1. FeK2GeTe4 in I-42m, +1% uniaxial strain along [001], other dimensions held: WC maximum local spin moment 3.151 Bohr magnetons
2. MnNa3H6 in R-3, -2.4% biaxial strain in the (11-20) plane: hybrid DFT (HSE06) calculated electronic band gap 2.43 eV
3. Ti2Pd2GeSi in R3m, +2.4% biaxial strain in the (0001) plane: DFT (r2SCAN) ε_⊥ (normal to the (0001) plane) -1.681 %
4. Na2TaSBr5 in I4mm: PET-OMat-S+D3(BJ) (machine-learned potential) mean atomic volume 29.5 Å^3/atom
5. Sc2TeSe in P63/mmc: SCAN calculated electronic band gap 0.00 eV
6. LiZnAs in P63/mmc: PET-OMAD-S (machine-learned potential) formation enthalpy -0.39 eV/atom
7. AlIn2Sc in I-4m2: DFT (LDA) formation enthalpy -0.34 eV/atom
8. Al10TiW in P312: DFT-PBEsol electrical resistivity at 300 K 53.4 μΩ cm